Simulation summary

YbAuIn [P-62m, no. 189]; DFT (r2SCAN); imaginary dielectric function ε2 (interband only) at 0.5 eV 78; imaginary dielectric function ε2 (interband only) at 0.75 eV 56; imaginary dielectric function ε2 (interband only) at 1 eV 28; imaginary dielectric function ε2 (interband only) at 1.25 eV 25; imaginary dielectric function ε2 (interband only) at 1.5 eV 24; imaginary dielectric function ε2 (interband only) at 2 eV 18
ScMo2 [Fd-3m, no. 227]; DFT (r2SCAN); imaginary dielectric function ε2 (interband only) at 3 eV 19; imaginary dielectric function ε2 (interband only) at 5 eV 11
LaYRu2Si2 [P4mm, no. 99]; DFT (r2SCAN); imaginary dielectric function ε2 (interband only) at 3 eV 11; imaginary dielectric function ε2 (interband only) at 5 eV 10
Rh4Ga3Si [I4/mmm, no. 139]; DFT (r2SCAN); imaginary dielectric function ε2 (interband only) at 0.5 eV 26; imaginary dielectric function ε2 (interband only) at 0.75 eV 14; imaginary dielectric function ε2 (interband only) at 1 eV 17; imaginary dielectric function ε2 (interband only) at 1.25 eV 18; imaginary dielectric function ε2 (interband only) at 1.5 eV 15; imaginary dielectric function ε2 (interband only) at 2 eV 14